Calculated properties

PBEsol on HSE06 geometries predicts that Hg on Ga's site in InGaZnO4 in P2/m (Ga and Zn ordered in rows, charge 0, spin 1/2, about Cs symmetry, nucleus: O with 1 Ga at 1.85 Å, 2 Zn at 1.95 to 2.18 Å and 1 Hg at 2.21 Å, 2.88 Å from the atom with the most spin, mean of 2 alike) has an isotropic ¹⁷O hyperfine constant A_iso of -11.2 MHz, a ¹⁷O anisotropic hfi parameter (A∥ − a)/2 of -16.0 MHz, an eQV_zz/h at the ¹⁷O nucleus of 3.61 MHz and a Voronoi spin population of the atom of 0.098 electrons.
HSE06 ΔSCF on r2SCAN geometries predicts that an O atom (neighbours Zn at 1.93 Å (which has 4 O), Zn at 1.96 Å (5 O), In at 2.12 Å (5 O), Zn at 2.32 Å (5 O)) in amorphous In-Ga-Zn oxide (In:Ga:Zn = 4:2:3) (defect-free, quenched sample 4) (remark: not checked against measurements; a learned potential made the glass) has an O 1s core-level binding energy shift relative to the O average in the defect-free film of -0.70 eV.
DFT (r2SCAN) gives an O atom (bonded to 1 In, 2 Ga and 1 Zn; to 1 In and 2 Ga without the defect; 3.07 Å from the defect) at an O vacancy (charge 0; the missing O was bonded to 1 In and 2 Ga; nearest metals In at 1.6 Å, Ga at 1.7 Å, Ga at 2.1 Å, Ga at 3.5 Å and Ga at 3.7 Å) in amorphous In-Ga-Zn oxide (In:Ga:Zn = 1:2:1) (remark: not checked against measurements; a learned potential made the glass; with the core hole its sign may differ) an initial-state O 1s binding energy relative to the average for oxygen in the defect-free film of -0.38 eV and an initial-state contribution to the O 1s binding energy shift, referenced to the same atom with no defect present of 0.06 eV.
DFT (PBEsol) predicts that diffusion of interstitial Br in bixbyite In2O3 in Ia-3, #206 (path: the lowest for long-range travel, charge +1) (remark: a rival form or path lies close; not checked against measurements) has a minimum eigenvalue of ΔP_ij = P_ij(saddle) − ⟨P_ij(ground state)⟩, averaged over orientations, P being the elastic dipole tensor (positive for expansion) of -4.8 eV, a middle eigenvalue of ΔP = P_saddle − ⟨P_ground state⟩, with ⟨ ⟩ the average over orientations (positive for lattice expansion) of -1.1 eV and a maximum eigenvalue of the elastic dipole difference P_saddle − ⟨P_gs⟩, with ⟨ ⟩ the average over orientations (positive = expansive) of 7.3 eV.
r2SCAN+rVV10 gives tetragonal (P42/nmc) ZrO2 doped with 6.25 at.% Ti (cation basis) (0% biaxial strain relative to the polar phase's (001) plane, lowest-energy orientation for this phase, one Zr30Ti2O64 SQS cell) (remark: this method missed its lab check) a ⟨ε^S⟩, static relative permittivity of 49.9, a strain-clamped static relative permittivity normal to the film, fourfold axis perpendicular to the film normal of 69.1, a smallest eigenvalue of the static ε_r tensor at zero strain change of 18.4, an intermediate principal low-frequency dielectric constant at constant strain, ionic plus electronic of 53.0 and a maximum principal value of the clamped static dielectric tensor (constant strain) of 78.3.
RPBE//r2SCAN+rVV10 gives the reaction H* + H* → H2(g) (recombinative desorption) at two bonded surface atoms (Ga-H and N-H) on otherwise clean Al0.25Ga0.75N(10-10) (1.29 nm² cell) (remark: not checked against measurements; one random arrangement of the alloy) an overall reaction energy, products separated of 1.61 eV, an energy of reaction to the adsorbed products (desorption not included) of 1.65 eV and an energy needed to release the adsorbed product into the gas phase of -0.04 eV.
harmonic transition-state theory on r2SCAN+rVV10//rev-vdW-DF2 predicts that *Al(CH3)Cl → *Al(CH3) + *Cl on RuAl(100) (Al-terminated) (remark: the same calculation in rev-vdW-DF2 missed its lab check on barriers) has a log10 k_f(200 °C) in s⁻¹ of 5.4, a log10 k_f(300 °C) in s⁻¹ of 6.8, a log10 k_f(400 °C) in s⁻¹ of 7.7 and a log₁₀(k_−1/s⁻¹), reverse step, per site with θ = 1 for each reacting adsorbate, T = 300 °C of 12.5.
LC-ωPBE-D3(BJ)/SMD//B3LYP-D4 with no outer waters gives the formation of [Ga(H2P2O7)(H2O)4]⁺ from [Ga(H2O)6]³⁺ and H2P2O7²⁻ in aqueous solution with release of 2 H2O (ligand, in any protonation state: pyrophosphate) (remark: the same calculation in ωB97M-V/SMD missed its lab check; the method's mean absolute error on like measurements is 8.8 log units) a log10 of the association constant at 25 °C of 21.5.
hybrid DFT (HSE06) predicts that the Ag_i defect in monoclinic HfO2 (lowest-energy structure taken separately for each charge) (remark: not checked against measurements) has a relaxation volume in charge state +1 with the Fermi level at the valence band maximum of 11.1 Å3, a relaxation volume for q = +1, E_F at the CBM of 11.1 Å3, a change in formation energy per unit tensile biaxial strain in the (001) plane for charge state +1 with the Fermi level at the valence band maximum of -169 meV/% and a strain derivative of the defect formation energy under uniaxial tension along [100], charge state +1, Fermi level at the VBM of -48 meV/%.
harmonic transition-state theory on r2SCAN+rVV10//rev-vdW-DF2 predicts that Cp(ads) + O(ads) → cyclo[CCHCHCHCH](ads) + OH(ads) on the Mo(111) surface (remark: the same calculation in rev-vdW-DF2 missed its lab check on barriers; the barrier may be far too high, as the path may not begin at the reactant's lowest pose) has a log10 of the forward rate constant in s⁻¹ at 200 °C, per site at unit coverages of -0.9, a log10 of the forward rate constant in s⁻¹ at 300 °C, per site at unit coverages of 1.4, a log10 of the forward rate constant in s⁻¹ at 400 °C, per site at unit coverages of 3.1 and a log₁₀(k_−1/s⁻¹), reverse step, per site with θ = 1 for each reacting adsorbate, T = 300 °C of 5.4.
RPBE//rev-vdW-DF2 predicts that Ru(acac)(CO)2 adsorbed on Ru(0001) precovered with 15.7 Si per nm² (1.59 nm² cell, acac: acetylacetonate) (remark: the same calculation in rev-vdW-DF2 missed its lab check on clean surfaces; the search may have missed a lower arrangement of the layer) has a ΔE_f [Ru(s), CH4(g), H2O(g), H2(g) reference] of 8.65 eV.
r2SCAN+rVV10 predicts that an adsorbed antimony cluster of 5 atoms on clean α-Al2O3(0001) (energetically best arrangement flat on the substrate) (remark: the flat form isn't level) has a smallest Sb-Sb separation within the cluster of 2.79 angstrom, a minimum distance to surface O atoms of 2.18 angstrom, a Bader net charge on the supported cluster (positive = electron-deficient) of 0.00 e, a total Hirshfeld spin moment of the cluster of 0.8 Bohr magnetons and an energy to detach the cluster from the support with its shape held frozen (positive if bound) of 3.18 eV.
DFT (PBEsol) gives a superlattice built from repeated rutile TiO2/SnO2 (100) bilayers (2 and 1 cation planes in turn, stress-free, space group Pnn2, the ideal rutile cell's axes) (remark: not checked against measurements; the rutile cell can't hold a distortion that may lower it) a unit-cell edge length a of 4.664 angstrom, a unit-cell dimension b of 4.659 angstrom, a c of 3.035 angstrom and a formula unit volume V_fu of 32.98 Å3.
B2GP-PLYP-D3(BJ)//ωB97X-D3(BJ) predicts that the gas-phase ion-pair formation e⁻ + SiMe(OH)3 → Si(OH)3⁺ + CH3⁻ + e⁻ (remark: not checked against measurements) has a 0 K thermochemical threshold energy of 10.78 eV.
RPBE//r2SCAN+rVV10 gives the reaction BuNH2 → C4H10N* + H* (by C-H scission, with the H going to the surface's N; BuNH2 = butylamine) on bare TiN(100) slab (1.16 nm² surface unit cell) (remark: not checked against measurements) a reaction energy from the separated reactants to the adsorbed products of 1.50 eV.
r2SCAN+rVV10 gives polar orthorhombic (Pca21) HfO2 with Gd on 6.25% of the cation sites and compensating vacancies on 1.56% of the O sites ((001) film at +3% biaxial strain, one quasi-random Hf30Gd2O63 cell, single domain, axis 1 the long one and 3 along the polarization as counted from fluorite) an electronic (clamped-ion) part of the piezoelectric coefficient e33 of 0.50 C m⁻², an internal-strain contribution to the piezoelectric constant e33 of -3.18 C m⁻² and an elastic stiffness coefficient C33, clamped-ion contribution of 411 GPa.